formula, symmetry, case, method, remark, calculated band gap [eV]
MgCd2Zn2O5, P1, -1% biaxial strain in the (001) plane, DFT-PBEsol, doubtful: it relaxed to a cell whose proportions differ from the given one's by over 8%, 0.39
orthorhombic cesium yttrium fluoride (CsY2F7), Cmmm, -, TPSSh, -, 8.38
TiPt2S3Se3, P3m1, -1.6% biaxial strain in the (0001) plane, r2SCAN+D3(BJ), -, 0.20
rhombohedral Ag3VSSe3, R3m, -, HSE12s, -, 1.72
Sb4S3, R-3m, +1% biaxial strain in the (0001) plane, DFT-HSE06, -, 0.00
Mg3Al2S5Se, R3, -, DFT-HSE06, -, 3.79
rhombohedral ordered Ba0.5Sr0.5In, R3m, -, WC, -, 0.00
monoclinic Sc6Bi2SbTe3, C2/m, -, DFT-HSE06, -, 0.00
rhombohedral strontium lithium fluoride (SrLi6F8), R-3, -, DFT-HSE06, -, 9.83
monoclinic intermetallic Ni6Ga2Al, C2/m, -, WC, -, 0.00
Fe7Pd, I4/mmm, on the lattice of Fe7Ni, PBEsol+DMFT, -, 0.00
tetragonal intermetallic Ti2ZnGa, P4/mmm, -, TM, -, 0.00
monoclinic ordered InTe0.25S0.75, C2/m, Cm order with 50% unlike pairs, DFT-HSE06, -, 1.71
triclinic MgAgInSe2S, P1, -, HSE12s, -, 1.25
trigonal copper scandium aluminum oxide (CuSc2AlO5), P3m1, -, DFT-HSE06, -, 1.49
L21 MnPd2In, -, +3% biaxial strain in the (001) plane, HISS, -, 0.00